Calculations on LaMgPd4Sn2 (space group R-3m) with DFT-r2SCAN yield a field gradient Vzz (La) of -4.91 ×10²¹ V/m², a field gradient's asymmetry (La) of 0.00, a quadrupole coupling size (La) of 24.5 MHz, a highest NQR line (La) of 5.24 MHz, a field gradient Vzz (Mg) of 0.23 ×10²¹ V/m² and a field gradient's asymmetry (Mg) of 0.00.

Calculations on AlTiV2O6 (space group R3) with r2SCAN + spin-orbit coupling yield an orbital moments (spins along c, Ti) of -0.001 μB and an orbital moments (spins along a, Ti) of -0.003 μB.

Calculations on Pd3Sn2Se2 (space group R-3m) with DFT-r2SCAN yield a field gradient Vzz (Se) of 5.33 ×10²¹ V/m² and a field gradient's asymmetry (Se) of 0.00.

With DFT-r2SCAN, we obtain for Ta2Pt3S8 (space group Pbam) a mean Bader basin volume (Pt) of 18.3 Å³, a mean Bader basin volume (Ta) of 11.6 Å³ and a mean Bader basin volume (S) of 23.7 Å³.